Simulation summary

Calculations on InZn5Te6 (R3m, No. 160) (temperature: 640) with PET-MAD, by classical dynamics yield a mean linear thermal expansion from 300 K to 640 K in dynamics under a universal potential of 13.3 10⁻⁶/K.